Calculated properties

1. CuInGeSe4 (I-4), Se vacancy: DFT-HSE06 (2+/0) level relative to the valence band maximum 0.13 eV, (2+/0) level's depth below the conduction band minimum 1.61 eV, acceptor ionization energy (0/−) 1.54 eV, (0/−) level's depth below the conduction band minimum 0.19 eV, (−/2−) level relative to the valence band maximum 1.62 eV, (−/2−) level's depth below the conduction band minimum 0.12 eV
2. MoIn2O6 (P4_2/mnm, #136), point defect V_Mo: r²SCAN with HSE06 band edges (remark: further charges may be stable) (0/5−) level relative to the valence band maximum 1.58 eV, (0/5−) level's depth below the conduction band minimum 0.74 eV, (5−/6−) level relative to the valence band maximum 1.92 eV, (5−/6−) level's depth below the conduction band minimum 0.39 eV
3. WSrBa2O6 (C2/m, #12), point defect La_Sr: r²SCAN with HSE06 band edges (remark: further charges may be stable) (+/0) level relative to the valence band maximum 3.93 eV, donor ionization energy (+/0) 0.37 eV
4. wurtzite ZnO (P63mc), Sn on Zn's site next to interstitial H: DFT-r2SCAN (remark: Sn_Zn–H_i(+3) is lower with its parts further apart) (3+/+) level relative to the valence band maximum 0.54 eV
5. wurtzite aluminium nitride (P6_3mc, #186), C_N-C_N: DFT-r2SCAN (remark: C_N–C_N(+3) may not be converged) (3+/2+) level relative to the valence band maximum 0.47 eV
6. Ga2InSb3 (Cc, #9), point defect Sn_In: DFT-HSE06 (+/0) level relative to the valence band maximum 0.64 eV, donor ionization energy (+/0) 0.00 eV
7. WLi4O5 (P-1, #2), vanadium-for-Li substitution, 2i site at (0.07, 0.19, 0.7): r²SCAN with HSE06 band edges (remark: further charges may be stable) (+/−) level relative to the valence band maximum 4.08 eV, (+/−) level's depth below the conduction band minimum 0.98 eV, (−/2−) level relative to the valence band maximum 4.58 eV, (−/2−) level's depth below the conduction band minimum 0.48 eV, (2−/3−) level relative to the valence band maximum 4.83 eV, (2−/3−) level's depth below the conduction band minimum 0.23 eV
8. stannous telluride (SnTe) (Pnma, #62), point defect F_Te: r²SCAN+rVV10 with HSE06 band edges (+/0) level relative to the valence band maximum 0.46 eV, donor ionization energy (+/0) 0.00 eV